Computed values

Task: estimate the HSE06 with r2SCAN's spin-orbit shift result for PtSeTe on Mo0.75W0.25Te2.
Answer: calculated band gap of the bottom layer 1.33 eV and calculated band gap of the top layer 1.13 eV

Q: What does r2SCAN+rVV10 with HSE06 band edges give for Fm-3m CoSi2(111) on Fm-3m CaO(100) (remark: this method failed a lab check: a barrier's change between two metals on one substrate)?
A: The n-type Schottky barrier is 1.81 eV and the p-type Schottky barrier is 3.50 eV.

Task: estimate the r2SCAN+rVV10 with HSE06 band edges result for Pm-3m AuZn(110) on Pa-3 MgSe2(100) (remark: this method failed a lab check: a barrier's change between two metals on one substrate).
Answer: n-type Schottky barrier 1.43 eV and p-type Schottky barrier 1.23 eV

Q: What does r2SCAN+rVV10 give for a P4_2/mnm TaO2(110)/Fm-3m PbF2(111) stack (remark: this method failed a lab check: work of separation)?
A: The work of separation per unit area is 1.73 J/m².

Q: What does r2SCAN+rVV10 with HSE06 band edges give for Au(111) in contact with Al2O3(01−12) (corundum type)?
A: The n-type Schottky barrier is 4.73 eV.
When Au on Al2O3 (amorphous) is measured, the Schottky barrier for electrons is 4.1 eV (ALD film on (100) Si, not crystallized, internal photoemission).

Task: estimate the r2SCAN+rVV10 with HSE06 band edges result for Mo(110) in contact with rock salt-structured NaCl(110).
Answer: n-type Schottky barrier 1.79 eV

Q: What does r2SCAN+rVV10 give for a P6_3/mmc Co(0001)/P6_3/mmc C(0001) stack?
A: The work of separation per unit area is 0.462 J/m², the shortest interatomic distance across the interface is 2.29 Å and the V_CPD is 0.806 eV.

Task: estimate the r2SCAN+rVV10 result for a P6_3/mmc WB2(10-12)/P4/nmm NaMgAs(001) stack (remark: this method failed a lab check: work of separation).
Answer: work of separation per unit area 0.842 J/m²

Task: estimate the r2SCAN+rVV10 with HSE06 band edges result for I-42d AgAlSe2(101) on F-43m GaSb(110).
Answer: valence band lineup (film measured from the substrate) -1.52 eV and conduction band lineup (film measured from the substrate) 0.177 eV

Q: What does r2SCAN+rVV10 give for W(110) on Mo2C(110) (ζ-Fe2N structure)?
A: The interface separation energy is 4.66 J/m², the metal–substrate work of adhesion W_a (not exceeding 2σ_metal) is 4.66 J/m², the Young–Dupré contact angle is 79.0 degrees and the interfacial distance is 1.98 Å.

Task: estimate the r2SCAN+rVV10 result for Pm-3m VTc(100) on Cc Ga2Se3(010).
Answer: shortest interatomic distance across the interface 2.40 Å and dipole potential step across the interface -0.463 eV

Task: estimate the r2SCAN+rVV10 result for a Fm-3m Ag(111)/Pnma Ca2Si(011) stack, fit 2.
Answer: shortest interatomic distance across the interface 2.64 Å and dipole potential step across the interface 2.19 eV

Q: What does r2SCAN+rVV10 give for R-3m Bi(01-15) on P4/nmm BaHCl(001)?
A: The shortest interatomic distance across the interface is 3.54 Å and the dipole potential step across the interface is -0.0511 eV.

Task: estimate the r2SCAN+rVV10 result for an I4_1/amd HfSiO4(110)/P4_12_12 TeO2(101) stack.
Answer: work of separation per unit area 0.580 J/m², shortest interatomic distance across the interface 2.05 Å and dipole potential step across the interface 0.732 eV

Q: What does r2SCAN+rVV10 give for an Im-3m W(110)/I4/mmm OsAl2(101) stack, fit 3 (remark: this method failed a lab check: work of separation)?
A: The work of separation per unit area is 4.10 J/m².

Task: estimate the r2SCAN+rVV10 with HSE06 band edges result for monolayer Mo0.25W0.75Te2 stacked on monolayer MoSTe.
Answer: conduction band lineup (top layer measured from the bottom layer) -0.319 eV

Q: What does r2SCAN+rVV10 give for a Fm-3m Au(100)/R-3m NaN3(01-12) stack (remark: this method failed a lab check: work of separation)?
A: The work of separation per unit area is 0.471 J/m².

Q: What does r2SCAN+rVV10 give for the Au(111)–1L-ZrNCl interface?
A: The W_ad (unrelaxed) is 0.361 J/m², the interlayer distance is 3.25 Å, the work function Φ of the contact is 5.33 eV and the vacuum level change (sheet-covered minus bare surface) is -0.493 eV.

Task: estimate the dielectric-dependent PBE0 result for a-Si0.7B0.3O1.85 deposited on GaN (remark: a learned potential made the glass).
Answer: calculated insulator bandgap E_g 10.3 eV

Task: estimate the r2SCAN+rVV10 result for P21/c HfO2(11-1) on P-4m2 InGaSb2(100) [zincblende (110)].
Answer: work of separation per unit area 0.440 J/m², shortest interatomic distance across the interface 1.92 Å and dipole potential step across the interface 0.101 eV

Task: estimate the r2SCAN+rVV10 result for a P4/nmm TaMoN(001)/Pn-3m SiC2N4(100) stack.
Answer: shortest interatomic distance across the interface 2.24 Å

Q: What does DFT (r2SCAN) give for rhombohedral InZn2SbO6 (#146)?
A: The bulk modulus K is 184 GPa.

Task: estimate the DFT (r2SCAN) result for cubic In2Pu6C (#225).
Answer: calculated density 12.52 g cm⁻³, formation energy with respect to competing phases -36 meV/atom, crystal binding energy relative to isolated atoms 3.98 eV per atom and DOS at E_F 0.71 per eV per atom

Task: estimate the r2SCAN+rVV10 result for Ni2CrS4 (Imma).
Answer: first-step mass gain due to Mg uptake 4.1 %

Q: What does DFT (r2SCAN) give for the (110) face of tetragonal ScNd2Si2 (#127)?
A: The E_surf is 1.38 J/m².

Task: estimate the HSE06 with spin–orbit coupling result for the HgZnS (18.75% Hg)–ZnSTe (62.5% Te) heterointerface, pseudomorphic on GaAs(001).
Answer: conduction band lineup (second layer measured from the first layer) 0.650 eV, valence band lineup (first layer measured from the second layer) -1.17 eV, calculated band gap of the first layer 2.33 eV and calculated band gap of the second layer 1.80 eV

Task: estimate the r2SCAN+rVV10 with HSE06 band edges result for monolayer HfSe2 stacked on monolayer CdPSe3 (remark: this method failed a lab check: barrier for holes).
Answer: valence band lineup (bottom layer measured from the top layer) -0.368 eV

Q: What does r2SCAN+rVV10 give for a P6_3/mmc MoTe2(0001)/Fm-3m Rb2SnCl6(111) stack?
A: The work of separation per unit area is 0.269 J/m², the shortest interatomic distance across the interface is 3.90 Å and the dipole potential step across the interface is 0.123 eV.

Q: What does r2SCAN+rVV10 with HSE06 band edges give for P2/c InNbO4(010) on P3221 SiO2(10-10)?
A: The valence band lineup (film measured from the substrate) is -0.460 eV and the conduction band lineup (film measured from the substrate) is -3.46 eV.

Q: What does r2SCAN+rVV10 with HSE06 band edges give for R-3m KLuS2(10-14) on Fd-3m Si(100), fit 3?
A: The valence band lineup (film measured from the substrate) is -1.37 eV and the conduction band lineup (film measured from the substrate) is 0.795 eV.

Q: What does r2SCAN+rVV10 with HSE06 band edges give for P4_2/mnm SnO2(100) on P4_2/mnm MgSb2O6(100)?
A: The valence band lineup (film measured from the substrate) is 0.167 eV and the conduction band lineup (film measured from the substrate) is -0.252 eV.

Q: What does r2SCAN+rVV10 give for a Pm-3m ScAl3(100)/P6_3mc BeO(11-20) stack (remark: this method failed a lab check: work of separation)?
A: The work of separation per unit area is 0.561 J/m².